DFT results

Within r2SCAN, orthorhombic titanium disulphide (TiS2) [Pnma] is found to have a formation energy from the elements of -1.17 eV atom⁻¹. In the lab, TiS2 (A (low-temperature solid), P-3m1) shows a formation enthalpy of -407.1 kJ/mol (298 K). tetragonal Fe5SiB2 [I4/mcm] was studied in PBEsol, where its average current spin polarisation with electron–phonon scattering alone equals 23 %, its largest phonon-limited transport spin polarisation along any direction equals 24 %, its magnitude of the mean phonon-limited current spin polarization equals 23 % and its ρ_el-ph (T = 300 K, lowest-resistivity direction) equals 61.74 micro-ohm cm. Within linear response in PBEsol, D019 trititanium aluminide is found to have an electron-phonon coupling strength of 0.20. Within r2SCAN, CuAu3 [Pm-3m] is found to have a bulk modulus B of 155 GPa. Within HSE06, trigonal Al2CS [P-3m1] is found to have a calculated energy gap of 3.35 eV. monoclinic Ga4Mn3 [C2/m] was studied in r2SCAN, where its cell volume per atom equals 15.5 A^3/atom. Within PBEsol, tetragonal Co8Ge [I4/mmm] is found to have a formation energy from the elements of -0.05 eV atom⁻¹. Within r2SCAN+U, monoclinic CrGaO3 [C2/c] is found to have a shear elastic modulus of 60 GPa and a Young's modulus (Y) of 161 GPa. Within AMSET (on r2SCAN's bands), BaSrMgTeO6 [P4/nmm] (wavelength: 213, thickness: 1200, diameter: 40, bias: 3, gap: HSE06, bands: semilocal) is found to have an electron drift mobility in the photodiode of 51.3 cm²/Vs and a μ_h (photodiode) of 4.1 cm²/Vs. Within r2SCAN, monoclinic InSbSe [C2/m] is found to have a magnetic moment per atom of 0.00 μB per atom. CaZnOS [P63mc] (temperature: 300, grain: 20, mass of: Ca, mass: 150.0) was studied in Boltzmann equation in r2SCAN, with Ca's mass set to 150, where its direction-averaged κ_L (20 nm grains, 300 K, r²SCAN phonon BTE, one element's mass changed) equals 2.62 W m⁻¹ K⁻¹. tetragonal ScTbTe [P4/nmm] was studied in r2SCAN+rVV10, where its mass density equals 7.37 g/cm^3, its decomposition energy (negative if stable) equals -2 meV per atom and its DOS at the Fermi level equals 0.46 per eV per atom.